| compound | space group | theory | plasma frequency [eV] | rms Fermi velocity [×10⁵ m/s] | resistivity times mean free path [×10⁻¹⁶ Ω m²] | lowest plasma frequency [eV] | highest plasma frequency [eV] | resistivity times mean free path along best axis [×10⁻¹⁶ Ω m²] |
|---|---|---|---|---|---|---|---|---|
| MoNiPt2 | I4/mmm | r²SCAN | 4.76 | 4.24 | 9.84 | 3.75 | 5.19 | 8.61 |